Simulation summary

| Crystal | Symmetry | Theory | Mean plasma frequency [eV] |
|---|---|---|---|
| Ag3Ca2Pb3Y | No. 187 | PBEsol, from the Fermi surface | 3.50 |
| CsIn2As2 | I4/mmm | r2SCAN+rVV10, from the Fermi surface | 3.73 |